formula & system & functional & remark & result \\
\hline
aqueous-phase scission of the vanadium–oxygen bond in VO(OH)$_2$-OVO(OH)$_2$ (a molecular model for V$_2$O$_5$) by HCl & 3 further explicit waters, etchant at 1 mol/L, its parts already together, a path on which the metal first binds the new group & LC-ωPBE-D3(BJ)/SMD//B3LYP-D4 & this method missed its lab check; includes the metal's uptake of water; the metal may hold too few waters; forms with a further bridge, which can be much lower, were left out & relative Gibbs energy of the pre-reactive complex (25 °C, separated reactants as zero) 19.9 kJ/mol; Gibbs free energy of the first transition state (V-Cl bond formation and H transfer) relative to the separated reactants at 25 °C 54.9 kJ/mol; Gibbs free energy of the intermediate (bond intact, new non-water ligand on the metal) relative to the separated reactants at 25 °C 26.1 kJ/mol; Gibbs free energy of TS2 (V–O bond cleavage) relative to the separated reactants at 25 °C 44.0 kJ/mol; relative Gibbs energy of the post-reaction complex (25 °C, separated reactants as zero) 22.7 kJ/mol \\
the aqueous cleavage of the B-O bond of B(OH)F-OSi(OH)3 (a cluster model of borosilicate glass) by HF & 3 further explicit waters, etchant at 1 mol/L, associative path & ωB97M-V/SMD//B3LYP-D4 & this method missed its lab check & relative Gibbs energy of the pre-reactive complex (25 °C, separated reactants as zero) 21.4 kJ/mol; Gibbs free energy of the first transition state (B-F bond formation and H transfer) relative to the separated reactants at 25 °C 32.9 kJ/mol; Gibbs energy change from the separated reactants to the first intermediate (adduct) at 25 °C -9.2 kJ/mol; relative Gibbs energy of the adduct INT2 (25 °C, separated reactants as zero) 8.2 kJ/mol; ΔG‡ for B-O bond cleavage via TS3 measured from the separated reactants at 25 °C 24.9 kJ/mol; relative Gibbs energy of the post-reaction complex (25 °C, separated reactants as zero) 2.6 kJ/mol \\
aqueous Si–Ge oxidation reaction between H$_2$O$_2$ and the SiH(GeH$_3$)(SiH$_3$)–GeH$_3$ molecular cluster model of SiGe & 3 further explicit waters, etchant at 1 mol/L, multistep oxidation & r²SCAN-D4/SMD//B3LYP-D4 & this method missed its lab check & relative Gibbs energy of the pre-reactive complex (25 °C, separated reactants as zero) 29.5 kJ/mol; ΔG(INT) vs. separated reactants (adduct, 25 °C) 89.2 kJ/mol; Gibbs energy of the second transition state relative to the separated reactants (Ge-O forms, Si-Ge breaks, O-O breaks and 2 H transfers, 25 °C) 97.2 kJ/mol; relative Gibbs energy of the post-reaction complex (25 °C, separated reactants as zero) -374.1 kJ/mol \\
aqueous-phase scission of the Si-C linkage by F⁻ in the Si(OSiH$_3$)$_2$(OH)-CH$_3$ cluster representing a low-κ organosilicate dielectric & 3 further explicit waters, etchant at 1 mol/L, associative path & r²SCAN-D4/SMD//B3LYP-D4 & this method missed its lab check & relative Gibbs energy of the pre-reactive complex (25 °C, separated reactants as zero) 20.0 kJ/mol; relative Gibbs energy of TS1 (Si-F formation, 25 °C, separated reactants taken as zero) 55.2 kJ/mol; ΔG(INT) vs. separated reactants (adduct, 25 °C) 43.9 kJ/mol; relative free energy of TS2 at 25 °C (Si-C cleavage and H transfer, separated reactants taken as zero) 158.7 kJ/mol; relative Gibbs energy of the post-reaction complex (25 °C, separated reactants as zero) -64.9 kJ/mol \\
aqueous cleavage of the Ge-H bond of GeH(GeH3)2-H (a cluster model of germanium) by HF2⁻ with NH4⁺ & 3 further explicit waters, etchant at 1 mol/L, its parts already together, direct path with no adduct & LC-ωPBE-D3(BJ)/SMD//B3LYP-D4 & this method missed its lab check & relative Gibbs energy of the pre-reactive complex (25 °C, separated reactants as zero) 21.1 kJ/mol; Gibbs energy of the transition state relative to the separated reactants (2 Ge-F bonds form, Ge-H breaks and H transfer, 25 °C) 134.2 kJ/mol; relative Gibbs energy of the post-reaction complex (25 °C, separated reactants as zero) 28.5 kJ/mol \\
the aqueous cleavage of the Ge-Ge bond of GeH(GeH3)F-GeH3 (a cluster model of germanium) by HF2⁻ & 3 further explicit waters, etchant at 1 mol/L, associative path & ωB97M-V/C-PCM//B3LYP-D4 & this method missed its lab check & relative Gibbs energy of the pre-reactive complex (25 °C, separated reactants as zero) 29.1 kJ/mol; Gibbs energy change from the separated reactants to the first intermediate (adduct) at 25 °C 21.1 kJ/mol; ΔG(separated reactants → Int2) at 25 °C, with the bond cleaved and a new substituent on the central atom 114.2 kJ/mol; TS3 Gibbs energy vs. free reactants (2 H transfers, 25 °C) 149.5 kJ/mol; relative Gibbs energy of the post-reaction complex (25 °C, separated reactants as zero) 8.3 kJ/mol \\
wet-etch step in which aqueous OH⁻ breaks the Ga-O bond of the Ga$_2$O$_3$ cluster model Ga(OH)$_2$(H$_2$O)-OGa(OH)$_2$(H$_2$O) & 3 further explicit waters, etchant at 1 mol/L, hydrolysis & r²SCAN-D4/SMD//B3LYP-D4 & this method missed its lab check; includes the metal's uptake of water; the metal may hold too few waters; forms with a further bridge, which can be much lower, were left out & relative Gibbs energy of the pre-reactive complex (25 °C, separated reactants as zero) -60.2 kJ/mol; relative Gibbs free energy of the Ga–O cleavage TS at 25 °C (separated reactants = 0) -34.3 kJ/mol; relative Gibbs energy of the post-reaction complex (25 °C, separated reactants as zero) -48.0 kJ/mol \\
hydrolytic scission of the Si–O linkage of Si(OSiH$_3$)$_2$(NH$_2$)-OSiH$_3$, a molecular model of silicon oxynitride, facilitated by H$_3$PO$_4$ in aqueous medium & 3 further explicit waters, etchant at 1 mol/L, associative path & PBE0-D3(BJ)/SMD//B3LYP-D4 & this method missed its lab check & relative Gibbs energy of the pre-reactive complex (25 °C, separated reactants as zero) 15.6 kJ/mol; relative Gibbs energy of TS1 (Si-O formation, 25 °C, separated reactants taken as zero) 33.3 kJ/mol; Gibbs energy change from the separated reactants to the first intermediate (adduct) at 25 °C 14.9 kJ/mol; Gibbs energy ΔG of transition state 2 (transfer of hydrogen) relative to the infinitely separated reactants at 25 °C 21.1 kJ/mol; relative Gibbs energy of the adduct INT2 (25 °C, separated reactants as zero) -2.7 kJ/mol; G(TS3, Si-O breaking + H transfer) − G(separated reactants) at 25 °C 25.9 kJ/mol \\
aqueous oxidation of the Si-Si bond of Si(OSiH3)(SiH3)(OH)-SiH3 (a cluster model of silicon with oxygen) by peracetic acid & 3 further explicit waters, etchant at 1 mol/L, multistep oxidation & ωB97M-V/SMD//B3LYP-D4 & this method missed its lab check & relative Gibbs energy of the pre-reactive complex (25 °C, separated reactants as zero) 20.0 kJ/mol; first transition-state Gibbs energy referenced to infinitely separated reactants (silicon–oxygen bond formation and 3 hydrogen transfers, 25 °C) 68.5 kJ/mol; ΔG(INT) vs. separated reactants (adduct, 25 °C) 46.9 kJ/mol; TS2 free energy at 25 °C referenced to infinitely separated reactants (Si-O bond making, Si-Si and O-O bond breaking, 2 H transfers) 81.4 kJ/mol; relative Gibbs energy of the post-reaction complex (25 °C, separated reactants as zero) -533.6 kJ/mol \\
aqueous-phase reaction of F⁻ with SiH(OSiH$_3$)$_2$–OSiH$_3$ (HSQ cluster model) that breaks the Si–O bond & 3 further explicit waters, etchant at 1 mol/L, associative path & r²SCAN-D4/SMD//B3LYP-D4 & this method missed its lab check & relative Gibbs energy of the pre-reactive complex (25 °C, separated reactants as zero) 37.9 kJ/mol; ΔG(INT) vs. separated reactants (adduct, 25 °C) 26.1 kJ/mol; Gibbs free energy of TS2 (Si–O bond cleavage) relative to the separated reactants at 25 °C 61.3 kJ/mol; relative Gibbs energy of the post-reaction complex (25 °C, separated reactants as zero) 31.9 kJ/mol \\
aqueous cleavage of the Si-O bond of Si(OSiH3)(OH)2-OSiH3 (a cluster model of SiO2) by water (helped by acetic acid) & 3 further explicit waters, etchant at 1 mol/L, associative path & LC-ωPBE-D3(BJ)/SMD//B3LYP-D4 & this method missed its lab check & relative Gibbs energy of the pre-reactive complex (25 °C, separated reactants as zero) 13.5 kJ/mol; relative Gibbs energy of TS1 (Si-O formation, 25 °C, separated reactants taken as zero) 62.1 kJ/mol; Gibbs energy change from the separated reactants to the first intermediate (adduct) at 25 °C 53.4 kJ/mol; relative Gibbs energy of the adduct INT2 (25 °C, separated reactants as zero) 77.9 kJ/mol; Int3 adduct free energy vs. free reactants (25 °C) 74.5 kJ/mol; relative Gibbs energy of the post-reaction complex (25 °C, separated reactants as zero) 31.5 kJ/mol \\
aqueous-phase scission of the titanium–oxygen bond in Ti(OH)$_3$-OTi(OH)$_3$ (a molecular model for TiO$_2$) by HF & 3 further explicit waters, etchant at 1 mol/L, a path on which the metal first binds the new group & PBE0-D3(BJ)/SMD//B3LYP-D4 & this method missed its lab check; includes the metal's uptake of water; the metal may hold too few waters; forms with a further bridge, which can be much lower, were left out & relative Gibbs energy of the pre-reactive complex (25 °C, separated reactants as zero) 10.4 kJ/mol; Gibbs energy change at 25 °C from the separated reactants to the first intermediate (bond uncleaved, metal bearing a new group other than water) -24.5 kJ/mol; free energy of the second transition state (3 hydrogen transfers) with respect to the isolated reactants at 25 °C 18.2 kJ/mol; free energy of intermediate 2, with the bond unbroken and a new non-aqua ligand on the metal centre, relative to the isolated reactants at 25 °C 4.5 kJ/mol; ΔG‡ for Ti-O bond cleavage via TS3 measured from the separated reactants at 25 °C 17.0 kJ/mol; relative Gibbs energy of the post-reaction complex (25 °C, separated reactants as zero) 2.0 kJ/mol \\
aqueous cleavage of the Si-O bond of Si(OH)2-O in the ring Si(OH)2O(Si(OH)2O)2 (a cluster model of strained SiO2) by H3PO4 & 3 further explicit waters, etchant at 1 mol/L, associative path & ωB97M-V/C-PCM//B3LYP-D4 & this method missed its lab check & relative Gibbs energy of the pre-reactive complex (25 °C, separated reactants as zero) 2.2 kJ/mol; Gibbs free energy of the first transition state (Si-O bond formation and H transfer) relative to the separated reactants at 25 °C 75.7 kJ/mol; ΔG(INT) vs. separated reactants (adduct, 25 °C) 46.8 kJ/mol; G$_{rel}$ of the second TS (Si–O bond rupture with 3 H transfers, 25 °C, isolated reactants = 0) 74.4 kJ/mol; relative Gibbs energy of the post-reaction complex (25 °C, separated reactants as zero) 28.9 kJ/mol \\
the aqueous cleavage of the Sn-O bond of Sn(OH)3-OSn(OH)3 (a cluster model of SnO2) by acid hydrolysis with H3O⁺ & 3 further explicit waters, etchant at 1 mol/L, hydrolysis & ωB97M-V/SMD//B3LYP-D4 & this method missed its lab check; includes the metal's uptake of water; the metal may hold too few waters; forms with a further bridge, which can be much lower, were left out & relative Gibbs energy of the pre-reactive complex (25 °C, separated reactants as zero) -78.5 kJ/mol; relative Gibbs free energy of the Sn–O cleavage TS at 25 °C (separated reactants = 0) -29.8 kJ/mol; relative Gibbs energy of the post-reaction complex (25 °C, separated reactants as zero) -64.5 kJ/mol \\
aqueous-phase scission of the indium–oxygen bond in InF$_2$(H$_2$O)-OIn(OH)$_2$(H$_2$O) (a molecular model for In$_2$O$_3$) by HF & 3 further explicit waters, etchant at 1 mol/L, a path on which the metal first binds the new group & ωB97M-V/C-PCM//B3LYP-D4 & this method missed its lab check; includes the metal's uptake of water; the metal may hold too few waters; forms with a further bridge, which can be much lower, were left out & relative Gibbs energy of the pre-reactive complex (25 °C, separated reactants as zero) -69.1 kJ/mol; relative Gibbs energy of TS1 (In-F formation, 25 °C, separated reactants taken as zero) -63.7 kJ/mol; Gibbs free energy of the intermediate (bond intact, new non-water ligand on the metal) relative to the separated reactants at 25 °C -126.7 kJ/mol; ΔG(TS2, In–O cleavage + H transfer) vs. separated reactants at 25 °C -69.7 kJ/mol; relative Gibbs energy of the post-reaction complex (25 °C, separated reactants as zero) -66.4 kJ/mol \\
Ge(GeH$_3$)$_3$-H + HO$_2$⁻ reaction (aqueous Ge–H oxidation, Ge cluster model) & 3 further explicit waters, etchant at 1 mol/L, one-step oxidation & ωB97M-V/C-PCM//B3LYP-D4 & this method missed its lab check & relative Gibbs energy of the pre-reactive complex (25 °C, separated reactants as zero) 28.8 kJ/mol; relative Gibbs energy of the post-reaction complex (25 °C, separated reactants as zero) -325.2 kJ/mol \\
Ge–H bond cleavage by F⁻ in the germanium cluster model GeH(GeH$_3$)$_2$–H in aqueous solution & no further explicit waters, etchant at 1 mol/L, direct path with no adduct & PBE0-D3(BJ)/SMD//B3LYP-D4 & this method missed its lab check; with so few waters the separated reactants lie too high, so the etchant seems too reactive & relative Gibbs energy of the pre-reactive complex (25 °C, separated reactants as zero) 16.5 kJ/mol; relative Gibbs energy of the post-reaction complex (25 °C, separated reactants as zero) 120.6 kJ/mol \\
Si-O bond breaking (Al silicate cluster: Si(OH)$_3$-OAl(OH)$_2$(H$_2$O), etching species: OH⁻, solvent: water) & 3 further explicit waters, etchant at 1 mol/L, associative path & PBE0-D3(BJ)/SMD//B3LYP-D4 & this method missed its lab check; includes the metal's uptake of water; the metal may hold too few waters; forms with a further bridge, which can be much lower, were left out & relative Gibbs energy of the pre-reactive complex (25 °C, separated reactants as zero) -78.2 kJ/mol; first transition-state Gibbs energy referenced to infinitely separated reactants (silicon–oxygen bond formation and 2 hydrogen transfers, 25 °C) 35.6 kJ/mol; ΔG(INT) vs. separated reactants (adduct, 25 °C) -10.6 kJ/mol; Gibbs free energy of TS2 (Si–O bond cleavage) relative to the separated reactants at 25 °C -8.0 kJ/mol; relative Gibbs energy of the post-reaction complex (25 °C, separated reactants as zero) -54.1 kJ/mol \\
aqueous cleavage of the Zn-O bond of Zn(OH)(H2O)2-OSn(OH)3 (a cluster model of an oxide of In, Ga, Zn or Sn, such as IGZO or ITO) by water & 3 further explicit waters, in pure water, hydrolysis & ωB97M-V/C-PCM//B3LYP-D4 & this method missed its lab check; includes the metal's uptake of water; the metal may hold too few waters; forms with a further bridge, which can be much lower, were left out & relative Gibbs energy of the pre-reactive complex (25 °C, separated reactants as zero) -77.5 kJ/mol; relative Gibbs free energy of the Zn–O cleavage TS at 25 °C (separated reactants = 0) -52.0 kJ/mol; relative Gibbs energy of the post-reaction complex (25 °C, separated reactants as zero) -63.4 kJ/mol \\
aqueous oxidation of the Si-As bond of Si(OH)3-AsH2 (a cluster model of arsenic-doped silicon) by peracetic acid & 3 further explicit waters, etchant at 1 mol/L, multistep oxidation & LC-ωPBE-D3(BJ)/SMD//B3LYP-D4 & this method missed its lab check & relative Gibbs energy of the pre-reactive complex (25 °C, separated reactants as zero) 20.1 kJ/mol; Gibbs energy of the first transition state relative to the separated reactants (As-O forms and O-O breaks, 25 °C) 104.2 kJ/mol; Gibbs energy of the first intermediate relative to the separated reactants (with the bond whole after the oxidant has split, 25 °C) -264.2 kJ/mol; Gibbs free energy of TS2 (Si–O bond formation) relative to the separated reactants at 25 °C -246.3 kJ/mol; Gibbs energy of the second intermediate relative to the separated reactants (adduct after the oxidant has split, 25 °C) -254.4 kJ/mol; ΔG‡ for Si-As bond cleavage via TS3 measured from the separated reactants at 25 °C -249.5 kJ/mol \\
aq. HO$_2$⁻ oxidation of Si(OH)$_3$-SiH$_3$ (Si-Si bond, Si cluster model) & 6 further explicit waters, etchant at 1 mol/L, multistep oxidation & PBE0-D3(BJ)/SMD//B3LYP-D4 & this method missed its lab check & relative Gibbs energy of the pre-reactive complex (25 °C, separated reactants as zero) -14.1 kJ/mol; relative Gibbs energy of TS1 (Si-O formation, 25 °C, separated reactants taken as zero) 27.6 kJ/mol; ΔG(INT) vs. separated reactants (adduct, 25 °C) 7.7 kJ/mol; ΔG(TS2) vs. separated reactants (Si–O formation, Si–Si and O–O scission, H transfer, 25 °C) 26.0 kJ/mol; relative Gibbs energy of the post-reaction complex (25 °C, separated reactants as zero) -537.7 kJ/mol \\
wet-etch step in which aqueous OH⁻ breaks the Ge-Si bond of the SiGe cluster model Ge(OH)$_3$-SiH$_3$ & 3 further explicit waters, etchant at 1 mol/L, associative path & r²SCAN-D4/SMD//B3LYP-D4 & this method missed its lab check & relative Gibbs energy of the pre-reactive complex (25 °C, separated reactants as zero) -0.9 kJ/mol; relative Gibbs energy of TS1 (Ge-O formation, 25 °C, separated reactants taken as zero) 21.8 kJ/mol; Gibbs energy change from the separated reactants to the first intermediate (adduct) at 25 °C 7.4 kJ/mol; Gibbs free energy of TS2 (Ge–Si bond cleavage) relative to the separated reactants at 25 °C 77.4 kJ/mol; ΔG(separated reactants → Int2) at 25 °C, with the bond cleaved and a new substituent on the central atom 70.1 kJ/mol; TS3 free energy referenced to the free reactants (H transfer, 25 °C) 68.0 kJ/mol \\
the aqueous cleavage of the Si-Si bond of Si(OSiH3)2(SiH3)-SiH3 (a cluster model of silicon under its native oxide) by HF2⁻ & 3 further explicit waters, etchant at 1 mol/L, associative path & ωB97M-V/SMD//B3LYP-D4 & this method missed its lab check & relative Gibbs energy of the pre-reactive complex (25 °C, separated reactants as zero) 32.8 kJ/mol; relative Gibbs energy of TS1 (Si-F formation, 25 °C, separated reactants taken as zero) 39.1 kJ/mol; Gibbs energy change from the separated reactants to the first intermediate (adduct) at 25 °C 33.7 kJ/mol; free energy of the Si–Si cleavage transition state TS2 at 25 °C relative to the reactants at infinite separation 56.6 kJ/mol; ΔG(separated reactants → Int2) at 25 °C, with the bond cleaved and a new substituent on the central atom 42.0 kJ/mol; TS3 Gibbs energy vs. free reactants (2 H transfers, 25 °C) 52.9 kJ/mol \\
Si-N bond breaking by H2O (NH$_3$-assisted, aqueous, Si3N4 cluster model SiF$_3$-NHSiH$_3$) & 3 further explicit waters, etchant at 1 mol/L, associative path & LC-ωPBE-D3(BJ)/SMD//B3LYP-D4 & this method missed its lab check & relative Gibbs energy of the pre-reactive complex (25 °C, separated reactants as zero) 25.9 kJ/mol; Gibbs energy change from the separated reactants to the first intermediate (adduct) at 25 °C 5.6 kJ/mol; relative Gibbs energy of the adduct INT2 (25 °C, separated reactants as zero) -42.1 kJ/mol; TS3 free energy referenced to the free reactants (H transfer, 25 °C) -11.0 kJ/mol; Int3 adduct free energy vs. free reactants (25 °C) -17.4 kJ/mol; Gibbs free energy change from the separated reactants to the fourth intermediate (an adduct) at 25 °C -13.8 kJ/mol \\
neutral Si–Ge bond hydrolysis in Si(SiH$_3$)$_2$(OH)–GeH$_3$ (SiGe cluster model) in water & 3 further explicit waters, in pure water, direct path with no adduct & ωB97M-V/SMD//B3LYP-D4 & this method missed its lab check & relative Gibbs energy of the pre-reactive complex (25 °C, separated reactants as zero) 11.9 kJ/mol; ΔG of the intermediate vs. separated reactants (bond broken, new group bound to the center, 25 °C) 74.8 kJ/mol; relative Gibbs energy of the post-reaction complex (25 °C, separated reactants as zero) -61.1 kJ/mol \\
Si–C bond scission in Si(OH)F$_2$-CH$_3$, a molecular model of low-k organosilicate glass, via acidic hydrolysis with H$_3$O⁺ in water & 3 further explicit waters, etchant at 1 mol/L, associative path & LC-ωPBE-D3(BJ)/SMD//B3LYP-D4 & this method missed its lab check; probably too high, as the hydronium must stay beside the bond & relative Gibbs energy of the pre-reactive complex (25 °C, separated reactants as zero) 34.9 kJ/mol; ΔG(INT) vs. separated reactants (adduct, 25 °C) 69.0 kJ/mol; Gibbs free energy of TS2 (Si–C bond cleavage with 3 H transfers) relative to the separated reactants at 25 °C 188.3 kJ/mol; relative Gibbs energy of the post-reaction complex (25 °C, separated reactants as zero) -32.9 kJ/mol \\
wet-etch step in which aqueous HF$_2$⁻ breaks the B-N bond of the SiBN cluster model B(OH)$_2$-NHSiH$_3$ & 3 further explicit waters, etchant at 1 mol/L, associative path & r²SCAN-D4/SMD//B3LYP-D4 & this method missed its lab check & relative Gibbs energy of the pre-reactive complex (25 °C, separated reactants as zero) 13.3 kJ/mol; Gibbs free energy of the first transition state (B-F bond formation and H transfer) relative to the separated reactants at 25 °C 61.7 kJ/mol; Gibbs energy change from the separated reactants to the first intermediate (adduct) at 25 °C 33.9 kJ/mol; free energy of the second transition state (2 hydrogen transfers) with respect to the isolated reactants at 25 °C 46.4 kJ/mol; relative Gibbs energy of the adduct INT2 (25 °C, separated reactants as zero) 1.2 kJ/mol; ΔG‡ for B-N bond cleavage via TS3 measured from the separated reactants at 25 °C 19.2 kJ/mol \\
aqueous reaction Si(NH$_2$)$_2$F-NHSiH$_3$ + OH⁻ (Si–N scission, SiN_x cluster model) & 4 further explicit waters, etchant at 1 mol/L, associative path & PBE0-D3(BJ)/SMD//B3LYP-D4 & this method missed its lab check & relative Gibbs energy of the pre-reactive complex (25 °C, separated reactants as zero) 22.0 kJ/mol; relative Gibbs energy of TS1 (Si-O formation, 25 °C, separated reactants taken as zero) 52.5 kJ/mol; Gibbs energy change from the separated reactants to the first intermediate (adduct) at 25 °C -9.5 kJ/mol; Gibbs energy ΔG of transition state 2 (transfer of hydrogen) relative to the infinitely separated reactants at 25 °C 21.4 kJ/mol; relative Gibbs energy of the adduct INT2 (25 °C, separated reactants as zero) 23.8 kJ/mol; relative Gibbs energy of the post-reaction complex (25 °C, separated reactants as zero) -32.3 kJ/mol \\
aqueous cleavage of the Si-N bond of Si(NH2)3-NH2 (a cluster model of silicon nitride) by water (helped by acetic acid) & 3 further explicit waters, etchant at 1 mol/L, associative path & LC-ωPBE-D3(BJ)/SMD//B3LYP-D4 & this method missed its lab check & relative Gibbs energy of the pre-reactive complex (25 °C, separated reactants as zero) -6.6 kJ/mol; relative Gibbs energy of TS1 (Si-O formation, 25 °C, separated reactants taken as zero) 17.7 kJ/mol; Gibbs energy change from the separated reactants to the first intermediate (adduct) at 25 °C -13.9 kJ/mol; relative Gibbs energy of the adduct INT2 (25 °C, separated reactants as zero) -18.7 kJ/mol; Int3 adduct free energy vs. free reactants (25 °C) -26.4 kJ/mol; TS3 free energy referenced to the free reactants (H transfer, 25 °C) -13.5 kJ/mol \\
the aqueous cleavage of the Si-Si bond of SiH2-Si on an edge of a ten-atom cage cut from silicon and capped with H, as on a (100) face (a cluster model of silicon) by HF & 3 further explicit waters, etchant at 1 mol/L, direct path with no adduct & r²SCAN-D4/SMD//B3LYP-D4 & this method missed its lab check & relative Gibbs energy of the pre-reactive complex (25 °C, separated reactants as zero) 27.2 kJ/mol; Gibbs energy of activation Δ‡G at 25 °C referenced to the separated reactants (Si–F bond making, Si–Si bond breaking, 3 hydrogen transfers) 106.6 kJ/mol; relative Gibbs energy of the post-reaction complex (25 °C, separated reactants as zero) -11.7 kJ/mol \\
aqueous-phase scission by HF of the Al–N linkage in the [Al(OH)$_3$–NH$_2$]⁻ cluster representing AlN in basic solution & 3 further explicit waters, etchant at 1 mol/L, a path on which the metal first binds the new group & DLPNO-CCSD(T)/CBS//B3LYP-D4 plus ωB97M-V/SMD solvation & this method missed its lab check; includes the metal's uptake of water; the metal may hold too few waters & relative Gibbs energy of the pre-reactive complex (25 °C, separated reactants as zero) -59.6 kJ/mol; relative Gibbs energy of TS1 (Al-F formation, 25 °C, separated reactants taken as zero) -54.4 kJ/mol; Gibbs free energy of the intermediate (bond intact, new non-water ligand on the metal) relative to the separated reactants at 25 °C -104.0 kJ/mol; Gibbs free energy of TS2 (Al–N bond cleavage) relative to the separated reactants at 25 °C -95.6 kJ/mol; relative Gibbs energy of the post-reaction complex (25 °C, separated reactants as zero) -103.6 kJ/mol \\
Si–O scission in Si(OH)F$_2$-OH by HF(aq) & 3 further explicit waters, etchant at 1 mol/L, associative path & PBE0-D3(BJ)/SMD//B3LYP-D4 & this method missed its lab check & relative Gibbs energy of the pre-reactive complex (25 °C, separated reactants as zero) 10.4 kJ/mol; Gibbs free energy of the first transition state (Si-F bond formation and H transfer) relative to the separated reactants at 25 °C 33.8 kJ/mol; Gibbs energy change from the separated reactants to the first intermediate (adduct) at 25 °C 11.5 kJ/mol; Gibbs energy ΔG of transition state 2 (transfer of hydrogen) relative to the infinitely separated reactants at 25 °C 11.8 kJ/mol; relative Gibbs energy of the adduct INT2 (25 °C, separated reactants as zero) 11.3 kJ/mol; relative Gibbs energy of the post-reaction complex (25 °C, separated reactants as zero) 6.6 kJ/mol \\